MnPt (space group P4/mmm)
functional: DFT-r2SCAN
ωp,mid/ωp,max (principal values): 1
solar absorptance of a flat surface: 39 %
daylight transmittance at a film thickness of 10 nm: 9 %
plasmonic figure of merit −ε′/ε″ at 633 nm: 0.00
reflectance R at λ = 633 nm: 67 %
633 nm reflectivity contrast between light polarizations: 9 points

delta3-MoN
functional: DFT-r2SCAN
ωp,mid/ωp,max (principal values): 0.94
solar absorptance of a flat surface: 39 %
daylight transmittance at a film thickness of 200 nm: 0.00 %
plasmonic figure of merit −ε′/ε″ at 555 nm: 0.00
reflectance R at λ = 555 nm: 52 %
555 nm reflectivity contrast between light polarizations: 6 points

MgNi4Al3 (space group R-3m)
functional: DFT-r2SCAN
ωp,mid/ωp,max (principal values): 1
solar absorptance of a flat surface: 37 %
daylight transmittance at a film thickness of 10 nm: 41.9 %
plasmonic figure of merit −ε′/ε″ at 555 nm: 0.00
reflectance R at λ = 555 nm: 39 %
555 nm reflectivity contrast between light polarizations: 0 points

orthorhombic Mn₂Pt₅Zn (space group Pbam, #55)
functional: DFT-r2SCAN
ωp,mid/ωp,max (principal values): 0.90
solar absorptance of a flat surface: 38 %
daylight transmittance at a film thickness of 10 nm: 15 %
plasmonic figure of merit −ε′/ε″ at 633 nm: 0.00
reflectance R at λ = 633 nm: 59 %
633 nm reflectivity contrast between light polarizations: 2 points